| Crystal | Functional | Remark | Reaction energy E_rxn, non-interacting separate adsorbates [eV] |
|---|---|---|---|
| the reaction RhO(EtCp)* → Rh(EtCp)* + O* on Rh(100) | optB88-vdW//rev-vdW-DF2 | this method puts whole depositions too far uphill; a bond is so stretched that an adsorbate may be little more than its pieces | -0.17 |